DFT results

[optB88-vdW] L12-ordered CoPt3(111) surface, 4.4 Å thick layer: calculated band gap = 0.00 eV
[r2SCAN+rVV10] SrPdAuAs2(100) surface [P4/nmm, tetragonal], 4.5 Å thick layer: surface energy = 0.86 J/m2